{"compound": "SrZnCl4", "space_group": "I41/a", "method": "HSE06+BSE", "EB of the lowest-lying direct exciton [eV]": 0.679, "excitation energy of the lowest-lying bright excitonic state [eV]": 5.243, "refractive index at 589 nm including excitonic effects": 1.913}
{"compound": "Ca1 Ir1 O3", "space_group": "P6322", "system": "Ga(Ir) center, 1 of 6 replaced", "method": "DFT (PBEsol)", "density of electronic states g(E) within roughly 0.4 eV on either side of the Fermi level [states/eV per atom]": 0.466}
{"compound": "Al3 Co3 Hf1 Ru3 Zr2", "space_group": "Imm2", "method": "PET-OMat-S (machine-learned potential)", "polycrystalline transverse sound velocity [km s⁻¹]": 3.203, "elastic-constant Debye temperature TD [K]": 434.5}
{"compound": "Y8Si3PTe4", "space_group": "R-3m", "system": "neutral Te-on-Si antisite, 32-atom cell, from the pure elements", "method": "DFT (r2SCAN)", "E_form [eV]": -1.36}